First-principles data

r2SCAN+SOC gives B2LiRu2 (P4/mbm, tetragonal) a volume of 9.6 A^3/atom.